- pristine MgO(100), ordered monolayer of the alcohol C8H18O (R-OH → RO* + H*, R = octyl, H* on a surface anion), coverage 3.79 molecules nm⁻², 1 per surface cell: rev-vdW-DF2 (remark: protons moved, so the layer isn't quite the equation's product) number of gauche bonds in the tails 0 per cell, mean number of bonds to the surface 1 per molecule, bond length from the molecule's O to the surface's Mg 2.20 Å